Q: What does r2SCAN+rVV10 give for a single Bi atom adsorbed on monolayer MoS2?
A: The distance to the nearest S atom (at its lowest site) is 3.43 Å, the height above the clean surface's outermost atom (at its lowest site) is 2.90 Å, the Bader charge (at its lowest site) is 0.17 e and the magnitude of its Hirshfeld spin moment (at its lowest site) is 2.53 μB.